Simulation summary

| Compound | System | Functional | Shortest bond length between an O atom of the adsorbate and an W atom of the surface [Å] |
|---|---|---|---|
| MeCHO adsorbed on bare W(110) | undissociated, 0.88 molecules/nm² | rev-vdW-DF2 | 2.08 |